Computed values

We ran LAK on r2SCAN geometries on an O atom (bonded to 1 In, 1 Ga and 1 Zn; 2.95 Å from the defect) at interstitial H (charge -1; as H on metal; nearest metals In at 1.8 Å, Ga at 2.7 Å, Zn at 2.8 Å, Ga at 3.1 Å and In at 3.3 Å) in amorphous InGaZnO<sub>4</sub> with a low mass density of 4.75 g cm⁻³ (remark: such values missed their lab check; a learned potential made the glass; usually not the lowest form at this charge) and found that its quadrupole coupling C_Q of ¹⁷O is 5.34 MHz.